compound & system & theory & remark & result \\
\hline
α-cristobalite SiO$_{2}$(101) with 4.9 × 10¹⁴ NH$_{2}$ cm⁻² & etch step (*O)SiF3 + HF(g) + NH3(g) → *OH + NH3(g) + SiF4(g) (HF breaking the last Si-O back bond, with NH3 as the proton's relay; once the site has reacted with 2 HF), in-plane cell area of 1.63 nm² & HSE06-D3(BJ)//r2SCAN+rVV10 with a CCSD(T) cluster correction & not checked against measurements; the surface is metastable, as it has a lower form & E(slab with both reactants co-adsorbed) − E(slab) − ΣE(isolated molecules) -1.06 eV; ΣE(isolated products) − ΣE(isolated reactants) 0.31 eV; energy of the adsorbed products relative to the separated reactants -0.78 eV \\
Ge(111):H (1 H per top Ge) & etch step (*Ge)GeH3 + HF(g) + H2O(g) → *GeH + GeH3F(g) + H2O(g) (HF breaking the last Ge-Ge back bond, with H2O as the proton's relay), in-plane cell area of 1.25 nm² & HSE06-D3(BJ)//r2SCAN+rVV10 & not checked against measurements & E(slab with both reactants co-adsorbed) − E(slab) − ΣE(isolated molecules) -0.69 eV; ΣE(isolated products) − ΣE(isolated reactants) 0.33 eV; energy of the adsorbed products relative to the separated reactants -0.25 eV; ΔE for desorbing both volatile reaction products 0.57 eV \\
GaN(0001) with every outermost Ga singly capped (NH$_{2}$:NH$_{3}$ = 3:1) & etch step *Ga + *NH2 + HCl(g) + H2O(g) → *Ga-Cl + H2O(g) + NH3(g) (HCl turning NH2 into NH3, with H2O as the proton's relay), cell area 1.05 nm² & RPBE//r2SCAN+rVV10 & not checked against measurements; the polar slab has an unscreened field & initial-state coadsorption energy E$_{coads}$ for both molecules (negative values indicate binding) -0.25 eV; energy change of reaction, separated reactants to products after desorption -1.27 eV; reaction energy before product desorption, relative to the separated reactants -1.27 eV; energy change on desorption of both gaseous products 0.00 eV \\
Si0.5Ge0.5(100)-(2×1), with one H on each dimer atom & etch step (*Ge)(*Si)GeF2 + HF(g) + H2O(g) → (*Si)GeF3 + *GeH + H2O(g) (HF breaking the Ge-Ge back bond, with H2O as the proton's relay; once the site has reacted with 1 HF), at the Ge that starts bonded to F at 1.75, F at 1.77, Si at 2.39 and Ge at 2.42 Å, whose 2.42 Å bond breaks, 1.22 nm² cell & HSE06-D3(BJ)//r2SCAN+rVV10 & not checked against measurements; one random arrangement of the alloy & E(slab with both reactants co-adsorbed) − E(slab) − ΣE(isolated molecules) -0.87 eV; ΣE(isolated products) − ΣE(isolated reactants) 0.13 eV; energy of the adsorbed products relative to the separated reactants -0.20 eV; energy required to desorb the volatile reaction product 0.33 eV \\
a-Si$_{3}$N$_{4}$ surface model with 4.3 NH$_{2}$ sites and 4.3 NH sites per nm² & etch step (*N)3Si(NH2) + HF(g) + NH3(g) → (*N)2SiF(NH2) + *NH + NH3(g) (HF breaking the Si-N back bond, with NH3 as the proton's relay), Si site, reactant r(Si-N) = 1.72, 1.75, 1.77, 1.77 Å, rupture of the 1.77 Å bond, A$_{cell}$ = 1.16 nm² & RPBE//r2SCAN+rVV10 & not checked against measurements; one patch of a glass that a learned potential made; one site of one small amorphous model; the surface is metastable, as it has a lower form & E(slab with both reactants co-adsorbed) − E(slab) − ΣE(isolated molecules) -0.73 eV \\